Computed values

## MoWSi4 (Cmmm), (100) surface, 9.0 Å film
PBEsol results
surface energy σ: 2.48 J m⁻²

## FeB2(100) surface (No. 62), 11.9 Å thick
r2SCAN results
surface energy σ: 2.82 J m⁻²

## TiNbSi4 (Amm2), (010) surface, 3.5 Å film
PBE results
remark: doubtful: it includes the strain energy of another functional's geometry
surface energy σ: 2.04 J m⁻²

## Ta2MoCo(110) surface (No. 225), 4.5 Å thick
PBE results
surface energy σ: 2.43 J m⁻²

## alpha-Al(001) surface, 6.0 Å thick
PET-OMat-S (machine-learned potential) results
surface energy σ: 0.92 J m⁻²
expt.: Al (Fm-3m): mean surface energy = 0.98 J/m² (crystal-vapor)

## LaPd2Al2 (P4/nmm), (100) surface, 6.6 Å film
PBEsol results
surface energy σ: 1.32 J m⁻²

## GaSe (P63/mmc), (11-20) surface, 5.7 Å film
PBE results
surface energy σ: 0.36 J m⁻²

## MnFe3(11-20) surface (No. 187), 7.3 Å thick
PBEsol results
remark: doubtful
surface energy σ: 4.10 J m⁻²